With GGA-PBEsol, we obtain for a Hf-on-Nb substitution in Nb₂W₂Mo [I4/mmm, no. 139] (10% Hf) a density of states within about 0.4 eV of the Fermi level of 0.548 states/eV per atom.
With GGA-PBE, we obtain for a Ta-on-Nb substitution in Nb₆AlIn [Pm-3, no. 200] (8.33% Ta) a lattice constant a of 5.258 Å, a mean distance from the doped site to its 14 nearest neighbours of 3.050 Å and a change in volume per atom of 0.031 %.